First-principles data

* Mo (Im-3m, cubic), H-O pair (interstitial H and interstitial O), 3.17 Å pair in a 108-site cell, first shells of 4 Mo for H and 5 Mo for O, 1 host atom common to both: RPBE on rescaled r²SCAN geometries (remark: not checked against measurements) binding energy Eb (positive values indicate an attractive interaction) 0.083 eV
* bare AlN(10-10), Ru atom (bonded to 5 C, and to 2 N and 2 Al of the surface) of adsorbed RuCp2 (with a ligand detached from its metal), coverage 1.08 per nm²: PBEsol ΔSCF on r²SCAN+rVV10 geometries (remark: not checked against measurements; partly dissociated, with a bond stretched by over 18%; less sure for a transition metal in a compound) core-level Ru 3d5/2 binding-energy shift (relative to Ru bonded to 10 C in gaseous RuCp2) 0.25 eV